{"compound": "Si", "system": "substitutional Re, charge 0, spin 1/2, about D2d symmetry, nucleus: Si with 4 Si at 2.35 to 2.36 Å, 3.86 Å from the atom with the most spin, mean of 8 alike", "method": "PBEsol on HSE06 geometries", "remark": "another electronic state than HSE06's; not a gapped ground state in this method", "net spin on the atom (in its Voronoi cell) [electrons]": 0.003}
{"compound": "4H-SiC", "system": "O atom occupying a C lattice site next to the O interstitial, 4H polytype, charge +1, spin 1/2, on the hexagonal site of C, about Cs symmetry, nucleus: Si with 3 C at 1.87 to 1.89 Å, with the most spin", "method": "PBEsol on HSE06 geometries", "remark": "this charge is never the stable one", "net spin on the atom (in its Voronoi cell) [electrons]": 0.393}
{"compound": "monoclinic HfO₂", "system": "N atom occupying an O lattice site, charge 0, spin 1/2, on the O site with 3 Hf at a mean 2.08 Å, about C1 symmetry, nucleus: Hf with 6 O at 2.04 to 2.23 Å and 1 N at 2.10 Å, 2.1 Å from the atom with the most spin", "method": "r²SCAN on HSE06 geometries", "remark": "this charge is never the stable one", "net spin on the atom (in its Voronoi cell) [electrons]": -0.004}